Calculated properties

compound, space group, system, method, remark, result
gaseous CF3CFCF2CF2CF2CF3, -, -, ωB97M-V//ωB97X-D3(BJ), not checked against measurements, adiabatic electron affinity 2.82 eV
Ca-doped BaZrO3 perovskite (4 Ca replacing Ba per 8 f.u.), -, "one quasi-random cell, stress-free, space group Pm", r²SCAN+rVV10, not checked against measurements, effective coordination number of Ca 6.3; largest displacement of Ca from its ideal site 0.39 Å; mean bond length of Zr 2.101 Å; shortest bond of Zr 2.057 Å; effective coordination number of Zr 6; largest displacement of Zr from its ideal site 0.11 Å
tungsten disilicide, I4/mmm, "unsupported 1.82-nm-thick nanosheet with (110) faces, made, 8 ML thick", DFT-r2SCAN, this method missed its lab check on elements' work functions, work function 4.19 eV
ruthenium metal, P63/mmc, "relaxed [0001] tensile loading at a fixed hydrostatic pressure of 4 GPa, with the pressurized crystal as the stress and strain reference", DFT-PBEsol, past the first instability in r2SCAN, true tensile stress (at 25% tensile strain) 56.3 GPa